Simulation summary

anti-CdI2-type Ti2O in P-3m1 was studied in SevenNet-l3i5 (machine-learned potential), where its formation enthalpy equals -1.84 eV atom⁻¹.
TaNbCo<sub>3</sub>Ni<sub>3</sub> in Amm2, #38 was studied in PBEsol+SOC, where its magnetic moment equals 0.08 Bohr magnetons per atom.
Within DFT-PBEsol, CsNaBi<sub>3</sub> in Fmmm, #69 is found to have a formation enthalpy of -0.19 eV atom⁻¹.
LuMn<sub>2</sub>Sn<sub>2</sub> in I4/mmm, #139 was studied in PBEsol+DMFT (remark: not the ground state), where its maximum long-time d-shell magnetic moment in the paramagnetic phase equals 3.125 μ_B and its max. instantaneous d moment equals 3.366 μ_B.